Simulation summary

## In2AlBSb4 [Amm2, no. 38]
LDA results
density of states within about 0.2 eV of the Fermi energy: 0.060 states/eV per atom

## Hf2CrIn [P4/mmm, no. 123], uniaxial ε_[100] = +2.4%, ε⊥ = 0
PBEsol results
density of states within about 0.2 eV of the Fermi energy: 0.725 states/eV per atom
average band velocity magnitude at EF: 3.185 10⁵ m/s
energy relative to the unstrained structure: 6.887 meV per atom
σ (uniaxial, tension positive): 4.738 GPa

## BaMg3 [Pmmm]
HSE06 results
density of states within about 0.2 eV of the Fermi energy: 0.672 states/eV per atom

## AuGaTe2 [P3m1]
rVV10 results
density of states within about 0.2 eV of the Fermi energy: 0.660 states/eV per atom

## Pt4AgTiCu4 [Pmmm]
r2SCAN+SOC results
density of states within about 0.2 eV of the Fermi energy: 0.499 states/eV per atom

## Pt2CuIn [I4/mmm, no. 139]
r2SCAN results
density of states within about 0.2 eV of the Fermi energy: 0.268 states/eV per atom
average band velocity magnitude at EF: 10.02 10⁵ m/s
Drude ħω_p (rms average over x, y and z): 7.086 eV
ωp (basal plane): 6.373 eV
c-axis Drude plasma frequency: 8.332 eV
orientation-averaged ρλ product: 10.56 10⁻¹⁶ Ω m²

## PtRh2Cd [Cmmm, no. 65]
r2SCAN+SOC results
density of states within about 0.2 eV of the Fermi energy: 0.951 states/eV per atom
average band velocity magnitude at EF: 4.021 10⁵ m/s

## Mg3Pd2AuGa3 [P-62m, no. 189]
PBEsol results
density of states within about 0.2 eV of the Fermi energy: 0.348 states/eV per atom
G_VRH: 39.35 GPa
E_VRH: 103.7 GPa
elastic constant C11: 167.9 GPa
elastic constant C12: 79.48 GPa
elastic constant C13: 72.61 GPa

## AuAg2Zn [P4/mmm]
PBEsol results
density of states within about 0.2 eV of the Fermi energy: 0.284 states/eV per atom
average band velocity magnitude at EF: 10.73 10⁵ m/s
G_VRH: 32.85 GPa
E_VRH: 90.93 GPa
elastic constant C11: 152.9 GPa
elastic constant C12: 121.8 GPa

## CaCu4In [F-43m, no. 216], uniaxially strained by -0.75% along [001]
r2SCAN results
density of states within about 0.2 eV of the Fermi energy: 0.452 states/eV per atom
energy relative to the unstrained structure: 0.286 meV per atom
σ (uniaxial, tension positive): -0.748 GPa

## ordered Cd2PtIn0.5Al0.5 [P-6m2, no. 187], lattice parameters set to Mg4Pt2InAl values
SG4 results
density of states within about 0.2 eV of the Fermi energy: 0.235 states/eV per atom

## IrAl2 [Fm-3m, no. 225]
optB88-vdW results
density of states within about 0.2 eV of the Fermi energy: 0.425 states/eV per atom
average band velocity magnitude at EF: 8.400 10⁵ m/s

## HfW2C2 [Immm]
HSE12s+SOC results
density of states within about 0.2 eV of the Fermi energy: 0.399 states/eV per atom

## La2PdGa [P4/mmm, no. 123]
PBEsol+SOC results
density of states within about 0.2 eV of the Fermi energy: 0.652 states/eV per atom
average band velocity magnitude at EF: 3.609 10⁵ m/s

## TaCu2Al [P4/mmm, no. 123]
r2SCAN results
density of states within about 0.2 eV of the Fermi energy: 0.443 states/eV per atom
average band velocity magnitude at EF: 6.451 10⁵ m/s
G_VRH: 75.15 GPa
E_VRH: 196.3 GPa
elastic constant C11: 231.9 GPa
elastic constant C12: 142.8 GPa

## NbPt2Zn3 [P4/mmm, no. 123], lattice parameters set to NbNi2Zn3 values
HSE06 results
density of states within about 0.2 eV of the Fermi energy: 0.221 states/eV per atom